First-principles data

According to PBEsol+DMFT, molybdenum at the chromium position ($\mathrm{Mo_{Cr}}$) in L12 CrNi$_3$ (1 out of 8) has a largest local d moment surviving at long times in the paramagnet of 3.118 μB and a largest instantaneous d-shell magnetic moment of 3.472 μB.
According to r2SCAN, a neutral tellurium antisite on the cadmium site ($\mathrm{Te_{Cd}}$) (site 4 of 4) in ordered Cd$_{0.5}$Zn$_{0.5}$Te in R3m (48-atom supercell, elemental reference states) (remark: doubtful: it includes the strain energy of another functional's geometry) has a formation energy of 2.67 eV.
According to r2SCAN+D3(BJ), a neutral zinc-site vacancy ($\mathrm{V_{Zn}}$) (site 1 of 4) in Mg$_3$CdZn$_4$O$_8$ in P3m1 (cell size N$_{atoms}$ = 48) (remark: doubtful: the moment doesn't fit the electron count, so bands are partly filled on this k-mesh) has a net spin magnetisation per cell of 1.837 μB and a maximum atom-resolved spin moment of 0.349 μB.
According to HSE06, Se substituting for Sb (site 2 of 5) in In4Ga4As3Sb5 in Pmm2 (1 in 10) (remark: doubtful: it includes the strain energy of another functional's geometry) has a substitution energy E$_{sub}$ of -0.03 eV.
According to r2SCAN, a neutral calcium-site vacancy ($\mathrm{V_{Ca}}$) (9-fold site) in Ca$_8$Bi$_5$S in I$\bar{4}$ (28-atom supercell, elemental reference states) has a formation energy of 2.47 eV.
According to HSE06, Ag$_4$Sn$_2$Se$_5$ (10$\bar{1}$1) in R$\bar{3}$m (7.2 Å thick film) has a mean density of states in a window of roughly ±0.2 eV centred on E$_F$ of 0.417 states/eV per atom.
At the HISS level, germanium at the bismuth position ($\mathrm{Ge_{Bi}}$) (next to 2 S and 4 Te) in a sheet of Bi$_2$Sb$_4$S$_4$Te$_5$ (1 out of 4) (remark: doubtful) shows an ionization potential (IP) of 5.57 eV.
At the PBEsol level, the (11-20) surface of HgSnS in P3m1 (7.9 Å film) shows a conduction band minimum below the vacuum level of 3.98 eV.
At the r2SCAN+rVV10+SOC level, NbW3S6Se2 in P3m1 shows a mean density of states in a window of roughly ±0.4 eV centred on E$_F$ of 0.206 states/eV per atom.
According to r2SCAN, aluminum at the copper position ($\mathrm{Al_{Cu}}$) in SrCuO$_2$ in Cmcm (1 out of 8) has a mean density of states in a window of roughly ±0.4 eV centred on E$_F$ of 0.221 states/eV per atom.
At the BLYP level, iron at the indium position ($\mathrm{Fe_{In}}$) (site 1 of 8) in ordered InP$_{0.5}$As$_{0.5}$ in Cm (1 out of 16) (remark: doubtful: the moment doesn't fit the electron count, so bands are partly filled on this k-mesh) shows a theoretical energy gap between occupied and unoccupied states of 0.000 eV.
According to r2SCAN, In$_3$Al$_2$P$_4$As (100) in Imm2 (8.1 Å thick film) has a conduction band minimum below the vacuum level of 4.00 eV.
At the BEEF-vdW level, KNa$_2$VSe$_4$ in I$\bar{4}$2m shows a harmonic mean of the directional hole effective masses of 1.101 mₑ.
At the PET-OMat-S (machine-learned potential) level, Mn$_5$B$_2$Ge in I4/mcm shows a mean atomic volume of 10.4 Å³/atom.
According to HSE06, FePd$_3$ (100) in I4/mmm (7.7 Å thick film) has a theoretical band-gap energy of 0.00 eV. As measured, bulk FePd3 (Pm-3m) has a band gap of 0 eV (a metal, no gap).
At the r2SCAN level, antimony at the tellurium position ($\mathrm{Sb_{Te}}$) in ordered PtSe$_{1.5}$Te$_{0.5}$ in Pm (1 out of 4) shows a mean density of states in a window of roughly ±0.4 eV centred on E$_F$ of 0.233 states/eV per atom.
At the PBEsol level, HfPd2Ag in P4/mmm (remark: without LO-TO splitting) shows a highest phonon wavenumber at q = 0 (without LO–TO splitting) of 188 1/cm.
According to r2SCAN-L, AsSb$_2$P$_3$ in Cm (remark: doubtful: it includes the strain energy of another functional's geometry) has a ΔE$_{mix}$ vs. Cm AsP$_5$ and Cm AsSb$_5$ of 54.13 meV atom⁻¹.
At the r2SCAN level, palladium at the iridium position ($\mathrm{Pd_{Ir}}$) (site 2 of 3) in V$_3$Ir$_5$ in Amm2 (1 out of 20) shows a lattice parameter a of 4.331 Å, a unit cell dimension b of 5.429 Å, a lattice parameter c of 9.347 Å, an avg. dopant–NN distance (12 neighbors) of 2.716 Å and a change in average atomic volume of 0.107 %.
At the HSE06 level, K$_3$Rb$_2$AuO$_2$Te in P$\bar{4}$m2 shows a bulk modulus B of 23 GPa.
According to rSCAN, SnGe$_3$Se$_3$Te in Cm (remark: doubtful) has a harmonic mean of the directional hole effective masses of 0.245 mₑ.
According to r2SCAN+rVV10, rhodium at the cobalt position ($\mathrm{Rh_{Co}}$) (site 5 of 5) in Co$_5$Ni$_3$Ag$_2$ in P3m1 (doped with 20% rhodium) has a mean density of states in a window of roughly ±0.4 eV centred on E$_F$ of 0.825 states/eV per atom, a spin polarization near the Fermi level of -62.63 %, a net spin magnetisation per cell of 10.37 μB and a maximum atom-resolved spin moment of 2.045 μB.
At the AM05 level, titanium aluminide (010) in Pmma (5.8 Å thick film) (remark: doubtful: it includes the strain energy of another functional's geometry) shows a surface energy σ of 1.85 J m-2.
According to r2SCAN+D3(BJ), a neutral tungsten-site vacancy ($\mathrm{V_{W}}$) in NbWS$_4$ in P1 (cell size N$_{atoms}$ = 36) has an average outward relaxation of the first-neighbor shell around the defect of 0.048 Å and a maximum atomic displacement in the host lattice of 0.112 Å.